Simulation summary

formula  case  functional  remark  per-cell infrared absorption intensity for light polarized normal to the surface [km/mol]
β-Si3N4(0001) covered with NH2 (6.0 nm⁻²) and NH (6.0 nm⁻²)  band of the antisymmetric Si-N stretch of N bonded to Hf and two Si (one mode per cell) at the reacting site after the step N-HfCl(NH2)2* + NH3 → N-Hf(NH2)3* + HCl (earlier: HfCl4 binds at N-H and loses Cl as HCl, then NH3 replaces the grafted group's Cl with NH2, releasing HCl (twice)), slab model with a cell area of 1.5 nm²  r²SCAN+rVV10  not checked against measurements; the product may have lower forms  56
uncovered (0001) face of ruthenium  band of the skeletal bend at Ru bonded to C and 9 Ru (mixed with the skeletal bend at CH bonded to two C, Pt and Ru; skeletal bend at C bonded to three C and Pt; one mode per cell) at the reacting site after the step Pt(MeCp)Me3 → C9H15Pt* + H* (Pt(MeCp)Me3 dissociates at a C-H bond of the ring's methyl), slab model with a cell area of 1.0 nm²  r²SCAN+rVV10  not checked against measurements; the product may have lower forms  3.4
uncovered (111) face of iridium  band of the bend of CH bonded to two C and Pt (mixed with the C-C stretch of CH bonded to two C and Pt; the highest in wavenumber of 4 such; one mode per cell) at the reacting site after the step Pt(MeCp)Me3 → Pt(MeCp)Me2* + Me*, slab model with a cell area of 1.0 nm²  r²SCAN+rVV10  not checked against measurements; other bonds also changed, which the equation doesn't show; the product may have lower forms  0.3
uncovered (110) face of molybdenum  band of the C-H stretch of CH3 bonded to Mo and Si (the lower in wavenumber of 2 such; 2 modes per cell) at the reacting site before the step Cl* + SiMe3* → SiMe3Cl (earlier: SiMe3Cl dissociates at its bond to Cl), slab model with a cell area of 1.1 nm²  r²SCAN+rVV10  not checked against measurements  0.7
α-cristobalite SiO2(101) with 4.9 single silanols per nm²  band of the Si-O stretch of OH bonded to Si (mixed with the motion of the slab's own bonds; 5 modes per cell) at the reacting site after the step O-HfCl3* + Me2NNH2 → O-HfCl2(NHNMe2)* + HCl (earlier: HfCl4 binds at O-H and loses Cl as HCl), 1.6 nm² cell  rev-vdW-DF2  not checked against measurements; the product may have lower forms  50
AlN(0001) with Al on-top site coverages θ(OH) = 0.75 and θ(H2O) = 0.25  band of the bend of OH bonded to Al (mixed with the torsion of OH2 bonded to Al; Al-O stretch of OH bonded to Al; the lower in wavenumber of 2 such; 5 modes per cell), slab model with a cell area of 1.0 nm²  r²SCAN+rVV10  not checked against measurements; the slab has an unscreened polarization field; noisy force constants  75
bare (110) surface of InP  band of the C-H stretch of CH3 bonded to N (the higher in wavenumber of 2 such; one mode per cell) at the reacting site after the step SiMe3(NMe2) → SiMe3* + NMe2*, slab model with a cell area of 1.5 nm²  rev-vdW-DF2  not checked against measurements; the product may have lower forms  29
bare hexagonal La2O3(0001)  band of the antisymmetric C-H stretch of CH3 bonded to N (the higher in wavenumber of 2 such; one mode per cell) at the reacting site after the step SiMe3(NMe2) → SiMe3* + NMe2*, slab model with a cell area of 1.2 nm²  PBEsol  not checked against measurements; the product may have lower forms  6.6
a-InGaZnO4 terminated by OH at an areal density of 6.9 nm⁻²  band of the In-O stretch of OH bonded to Ga and In (mixed with the Ga-O stretch of OH bonded to Ga and In; one mode per cell) at the reacting site before the step O-H* + O-AlMe2* → (O)2AlMe* + CH4 (earlier: AlMe3 monomer binds at O-H and loses Me as CH4), slab model with a cell area of 1.2 nm²  rev-vdW-DF2  not checked against measurements; one small patch, and a learned potential made the glass; less sure, as it couples to atoms that were held  2.2
otherwise H-covered Si(001)-2×1  band of the symmetric Ge-H stretch of GeH2 bonded to two Ge (one mode per cell) at the reacting site after the step Ge2H6(g) → Ge2H5* + H* (at the two atoms of one dimer (bare Si and bare Ge)), 2.4 nm² cell  r²SCAN+rVV10  not checked against measurements; the product may have lower forms  16
ZB ZnS(110) at a coverage of 1 H2S per top-layer Zn (2/3 as H2S*, 1/3 as SH* + H*)  band of the less bonded S-H stretch of hydrogen-bonded SH2 bonded to Zn (one mode per cell), slab model with a cell area of 1.2 nm²  PBEsol  not checked against measurements  2.8
hydroxylated monoclinic HfO2(001) slab carrying 7.6 bridging OH groups per square nanometer  band of the skeletal bend at Hf bonded to six O (mixed with the skeletal bend at Mo bonded to Cl and five O; Mo-O stretch of O bonded to two Hf and Mo; one mode per cell) at the reacting site after the step O-H* + MoO2Cl2 → O-MoO2Cl* + HCl, slab model with a cell area of 1.1 nm²  rev-vdW-DF2  not checked against measurements; the product may have lower forms; less sure, as it couples to atoms that were held  32
uncovered (110) face of tungsten  band of the in-plane vibration of H bonded to three W (the lower in wavenumber of 2 such; one mode per cell) at the reacting site after the step EtSH → SEt* + H* (EtSH dissociates at a bond to H), slab model with a cell area of 1.1 nm²  rev-vdW-DF2  not checked against measurements; the product may have lower forms  0.1
uncovered (111) face of aluminum  band of the Si-Al stretch of Al bonded to two Al, C, N and Si (one mode per cell) at the reacting site after the step SiMe3* → SiMe2* + Me* (earlier: SiMe3(NMe2) dissociates at its bond to NMe2), slab model with a cell area of 1.1 nm²  r²SCAN+rVV10  not checked against measurements; the product may have lower forms  0.2
surface-hydroxylated α-Al2O3(1-102) with both non-bridging (4.1 nm⁻²) and bridging (4.1 nm⁻²) OH  band of the O-H stretch of hydrogen-bonded OH bonded to three Al (3 modes per cell) at the reacting site before the step O-H* + SiMe3(NMe2) → O-SiMe3* + HNMe2, slab model with a cell area of 1.2 nm²  r²SCAN+rVV10  not checked against measurements  440